formula	symmetry	system	method	remark	CBM effective mass [m_0]	lab value
tetragonal K₃SiBr₇	#127	-	PBEsol	-	0.84	-
monoclinic C₇H₆P₂	#4	-	LDA	-	2.64	-
monoclinic ordered Zr₀.₅Ti₀.₅O₂	#13	biaxially strained by -3% in the (010) plane, cell otherwise fixed	r²SCAN	-	1.89	-
rhombohedral GeBi₂Te₄	#166	+2% equibiaxial strain in (101̄0)	HSE06	doubtful	0.13	-
orthorhombic ordered Hg₀.₇₅Mg₀.₂₅S	#38	-	SOGGA11	-	0.14	-
KTaO3	Pm-3m	+2% biaxial strain in the (110) plane, other dimensions held	LMBJ	-	0.56	unstrained KTaO3 (perovskite, Pm-3m): electron mass = 0.8 m_e (density-of-states, Seebeck coefficient)
trigonal Sn₂HfSSe₅	#156	-	r2SCAN+rVV10	-	0.40	-
monoclinic GaAl₂Se₃	#12	-	r2SCAN+D3(BJ)	doubtful	0.56	-
ScGaN2	P3m1	at 1.5 GPa	PBEsol	-	0.22	-
tetragonal HfSnO₄	#115	-	MS2	-	0.29	-
orthorhombic Rb₂MgIBr₃	#71	-	PBEsol	-	0.35	-
orthorhombic Ge₂H₆O₂Te	#63	-	r2SCAN+D3(BJ)	-	0.47	-
monoclinic YSbCu₂Te₄	#10	-	PBEsol	doubtful	0.54	-
rhombohedral BiAlO₃	-	-1% equibiaxial strain in (101̄0)	PBEsol	-	0.39	-
tetragonal beryllium oxide (BeO)	#136	uniaxial [100] strain of -2%	LDA	-	0.62	-
monoclinic Sc₅GaN₆	#12	biaxially strained by +3% in the (001) plane, cell otherwise fixed	r²SCAN	doubtful	0.35	-